crystal	symmetry	case	method	remark	formation energy [eV per atom]
In2Al3As5	C2	-	PBE+D3(BJ)	doubtful: it includes the strain energy of another functional's geometry	-0.31
gamma-zirconium monohydride	P42/mmc	-	rev-vdW-DF2	-	-0.45
MgCdZnO3	P-3m1	P-3m1-type order, 0% pairs of dissimilar atoms	DFT-PBEsol	-	-1.72
WTaSTe3	P3m1	-	PET-OMat-S (machine-learned potential)	doubtful: it includes the strain energy of another functional's geometry	-0.30
Ge2Ga2O5	P-3m1	-	DFT-PBE	doubtful: it includes the strain energy of another functional's geometry	-1.16
Ta4OsFe2Ir	R-3m	-	DFT-PBE	-	-0.26
Hf4C3N	Pm-3m	-	DFT-PBE	doubtful: it includes the strain energy of another functional's geometry	-1.25
CrPtO2	C2/m	-	DFT-PBEsol	-	-1.37
AlB3As4	Imm2	-	DFT (LDA)	doubtful: it includes the strain energy of another functional's geometry	0.55
Lu4RuCo6Ge6	Im-3m	-	DFT-PBE	-	-0.62
FeCoSi4	R-3m	-	DFT-r2SCAN	-	-0.24
TiSnS4	P-3m1	-	PBE+rVV10L	doubtful: it includes the strain energy of another functional's geometry	-0.88
ScIn2GaO6	R3	-	MACE-MPA-0 (machine-learned potential)	-	-2.25
NaCsGeBr6	F-43m	-	DFT-PBEsol	-	-1.11
Sr2HfTiO6	P4/mmm	-	DFT-PBEsol	-	-3.36
Er2EuRu2Ga3	Cmcm	-	PBE+U	-	-0.49
Nb4S3Se4Te	P3m1	-	DFT (LDA)	doubtful: it includes the strain energy of another functional's geometry	-0.94
ZrTi2MoSi8	C222	-	PET-OMAD-S (machine-learned potential)	-	-0.63
LaYPt4Si4	Cmmm	-	DFT-PBEsol	-	-1.08
ScAl2N3	P3m1	-	DFT-PBEsol	-	-1.48
TiWVC2	R3m	-	DFT-r2SCAN	-	-0.57
TaWS2Se2	P-6m2	-	DFT (LDA)	doubtful: it includes the strain energy of another functional's geometry	-0.88
La4BiSb3	Pm-3m	-	DFT-r2SCAN	-	-1.48
Al4O5	Cmcm	-	DFT-r2SCAN	-	-2.79
InTaC2	P63mc	-	DFT-PBE	-	0.46
TmNi4B	P6/mmm	-	DFT-PBE	-	-0.51
MgSn4S3Se2	Cm	-	SevenNet-0 (machine-learned potential)	-	-0.59
AgAu7	Fm-3m	-	DFT-PBE	-	-0.02
InAlO3	Cm	-	vdW-DF2	-	-2.41
GaAlNP	P3m1	-	PET-OMAD-S (machine-learned potential)	-	-0.47
RbPbI2Br	P4/mmm	-	PET-OMat-S (machine-learned potential)	-	-1.17
Ba2RuSnO6	P4/mmm	-	DFT-r2SCAN	doubtful	-2.22